Simulation summary

ordered GeI0.75Br1.25 (Cm)
functional: r2SCAN+rVV10
highest phonon frequency at q = 0 for the cell used in the calculation: 198.0 cm⁻¹
excess enthalpy over a mechanical mixture of P-3m1 GeI2 and P-3m1 GeBr2: 3.874 meV/atom

MgCdHgSeTe2 (P1)
functional: r2SCAN
highest phonon frequency at q = 0 for the cell used in the calculation: 267.7 cm⁻¹
excess enthalpy over a mechanical mixture of Cm Cd2HgSeTe2 and Cm Mg2HgSeTe2: -6.505 meV/atom

CsBa2O6I (R3)
functional: r2SCAN
highest phonon frequency at q = 0 for the cell used in the calculation: 688.6 cm⁻¹

Zn2Si (Fm-3m)
functional: PET-OMat-S (machine-learned potential)
highest phonon frequency at q = 0 for the cell used in the calculation: 280.2 cm⁻¹